First-principles data

With GGA-PBEsol, we obtain for Ga₆NSb₃As₂ in Pm a mean atomic volume of 23.4 Å³/atom. Calculations on KNaTc2Cl12 in R-3m with PET-MAD-S 1.6 (machine-learned potential) yield a single-crystal elastic constant C44 of 0.75 GPa, a maximum zone-centre vibrational frequency of the computational cell of 376.0 cm-1, a Poisson's ratio (Voigt–Reuss–Hill average) of 0.419, a polycrystalline longitudinal sound velocity of 2.445 km s⁻¹, a shear sound speed (polycrystalline) of 0.913 km s⁻¹ and a Debye temperature derived from elastic moduli of 104.5 K. Calculations on Co₄Ni₃ (0001) in P6₃/m (7.9 Å film) with r²SCAN yield a mean nearest-neighbour (NN) spacing of 2.408 angstrom, a film thickness (nucleus to nucleus) of 5.938 angstrom and a minimum distance between any two atoms of 2.392 angstrom. Calculations on a (100) thin film of MgLa₂P₂ (about 12 Å thick (on the ordered crystal's own axes), with Sc for the outermost La) with HSE12s yield a calculated energy gap of 0.00 eV.